Calculated properties

Task: estimate the rev-vdW-DF2 result for cyclo[CH(SiH3)CHCHCHCH] adsorbed on Si-terminated Mo5Si3(110) (remark: this method missed its lab check on binding energies; some starts fell apart, so it may be short-lived).
Answer: ΔG_ads (harmonic approximation, 200 °C, 10 Pa) -0.30 eV, ΔG_ads (harmonic approximation, 300 °C, 10 Pa) 0.02 eV and ΔG_ads (harmonic approximation, 400 °C, 10 Pa) 0.33 eV

Task: estimate the G0W0@ωB97X-D3(BJ)//ωB97X-D3(BJ) result for gaseous Mo(C6H6)(CO)3 (name: (benzene)tricarbonylmolybdenum) (remark: not checked against measurements).
Answer: E_B of occupied level 13 (numbered from the HOMO, degenerate levels grouped) 18.5 eV, E_B of occupied level 14 (numbered from the HOMO, degenerate levels grouped) 20.6 eV, E_B of occupied level 15 (numbered from the HOMO, degenerate levels grouped) 24.7 eV, E_B of occupied level 16 (numbered from the HOMO, degenerate levels grouped) 27.4 eV and E_B of occupied level 17 (numbered from the HOMO, degenerate levels grouped) 33.4 eV

Q: What does r²SCAN-D4//ωB97X-D3(BJ) give for the gas-phase abstraction Ta(CH3)3Cl2 + F → Ta(CH2)(CH3)2Cl2 + HF (remark: the same calculation in ωB97M-V missed its lab check on transition metals' reaction enthalpies)?
A: The enthalpy change from reactants to products at 298 K is -168.0 kJ mol⁻¹.

Q: What does rev-vdW-DF2//r²SCAN+rVV10 give for AlEt3 adsorbed on fluorinated rutile TiO2(110), with 5.2 terminal F and 5.2 bridging F per nm² (associative (non-dissociative) adsorption at 0.87 nm⁻²) (remark: not checked against measurements; the gap nearly closes, so it's sensitive to the cell and method; depends on the slab's thickness; counts from the monomer, though the vapour can be largely dimers; the surface is metastable, as it has a lower form; at best metastable, as a reacted form is lower in r2SCAN+rVV10)?
A: The adsorption energy (negative if bound) is -0.72 eV.